First-principles data

We ran LDA on indium at the tin position (InSn) in cubic barium tin oxide [Pm-3m, cubic] (1 in 8) (remark: doubtful: it includes the strain energy of another functional's geometry) and found that its substitutional energy is 2.16 eV.
When the (100) surface of La2Ni2In [P4/mbm, tetragonal] (7.5 Å film) is calculated with vdW-DF, the density of states within about 0.2 eV of the Fermi energy is 0.754 states/eV per atom.